formula; space group; case; method; remark; result
baddeleyite-type HfO₂; -; Hᵢ-Fᵢ complex, spin magnetic moments of 1 and 0 μB in charge states -1 and -2, respectively, metastable in charge state -1; DD-r2SCAN; "one charge is never the lowest (negative U); the pair isn't bound at some charges; such values missed their lab check"; "reorganisation energy λ for q = -1, starting at the q = -2 equilibrium geometry 1.73 eV; Huang-Rhys parameter for charge state -1, from the relaxed geometry of charge state -2 49; effective vibrational energy ħΩ of the charge -1 state along the -1/-2 configuration coordinate 32 meV; reorganisation energy λ for q = -2, starting at the q = -1 equilibrium geometry 2.19 eV; Huang-Rhys parameter for charge state -2, from the relaxed geometry of charge state -1 52; effective vibrational energy ħΩ of the charge -2 state along the -1/-2 configuration coordinate 39 meV"
beta-Si3N4; P63/m; Sn on Si's site, net spin 1 μB at charge -1 and 0 μB at charge -2; HISS; "one charge is never the lowest (negative U); it has rearranged away from the named sites; such values missed their lab check"; "reorganisation energy λ for q = -1, starting at the q = -2 equilibrium geometry 1.44 eV; reorganisation energy λ for q = -2, starting at the q = -1 equilibrium geometry 2.87 eV"
wurtzite GaN; P63mc; Ag on Ga's site, net spin 2 μB at charge 0 and 1 μB at charge -1; HISS; such values missed their lab check; "reorganisation energy λ for q = 0, starting at the q = -1 equilibrium geometry 0.44 eV; Huang-Rhys parameter for charge state 0, from the relaxed geometry of charge state -1 10; effective vibrational energy ħΩ of the charge 0 state along the 0/-1 configuration coordinate 35 meV; reorganisation energy λ for q = -1, starting at the q = 0 equilibrium geometry 0.47 eV; Huang-Rhys parameter for charge state -1, from the relaxed geometry of charge state 0 10; effective vibrational energy ħΩ of the charge -1 state along the 0/-1 configuration coordinate 37 meV"
zinc-blende AsGa; F-43m; Ni_Ga defect, N↑ − N↓ equivalent to 3 μB at q = 0 and 2 μB at q = -1; HSE06 hybrid DFT; such values missed their lab check; "reorganisation energy λ for q = 0, starting at the q = -1 equilibrium geometry 0.15 eV; Huang-Rhys parameter for charge state 0, from the relaxed geometry of charge state -1 12; effective vibrational energy ħΩ of the charge 0 state along the 0/-1 configuration coordinate 12 meV; effective vibrational energy ħΩ of the charge -1 state along the 0/-1 configuration coordinate 12 meV"